Q: What does RPBE ΔSCF on r²SCAN+rVV10 geometries give for an F atom (in F5W; bonded to W; F-W 1.83 Å; one of 2 alike) of the adsorbed product of the step WF6 → WF5* + F* on clean Ir(111) surface (adsorbed at a surface density of 0.98 × 10¹⁴ per cm²) (remark: not checked against measurements; the product may have lower forms)?
A: The core-level F 1s binding-energy shift (relative to F bonded to W in gaseous WF6, after adding the adsorbate-free surface's work function) is -3.34 eV.

Task: estimate the r²SCAN+rVV10 result for the reaction (O)2SiH(NMe2)* + H2O → (O)2SiH(OH)* + HNMe2 (co-reactant's ligand exchange; following O-H* + SiH(NMe2)3 → O-SiH(NMe2)2* + HNMe2 and then O-H* + O-SiH(NMe2)2* → (O)2SiH(NMe2)* + HNMe2; the grafted Si is bonded to two O of the surface) on SiO$_{2}$ (amorphous, OH coverage 4.1 nm⁻²) (lateral cell size 1.45 nm²) (remark: one patch of a glass that a learned potential made).
Answer: computed gap of the thin slab with its surface states (before the step) 4.30 eV, computed gap of the thin slab with its surface states (at the transition state) 5.54 eV and computed gap of the thin slab with its surface states (after the step, with any gaseous product gone) 6.46 eV